Calculated properties

When the (10-10) surface of wurtzite InN (P63mc) (6.2 Å film) is calculated with GGA-PBE, the surface energy σ is 1.10 J/m².
We ran PET-OMat-S (machine-learned potential) on TaNbAsP (010) (#44) (3.4 Å film) and found that its surface energy σ is 1.80 J/m².
We ran DFT-LDA on the (11-20) surface of BaSrGa3Al (P3m1) (6.6 Å film) (remark: doubtful: it includes the strain energy of another functional's geometry) and found that its surface energy σ is 1.07 J/m².
When the (100) surface of TiNiGe2 (Pmn21) (7.7 Å film) is calculated with r2SCAN meta-GGA, the surface energy σ is 1.21 J/m².